First-principles data

With r2SCAN meta-GGA, we obtain for Cl4 Fr2 Ge1 (I4/mmm, no. 139) a hole effective mass (harmonic mean over directions) of 0.241 m0.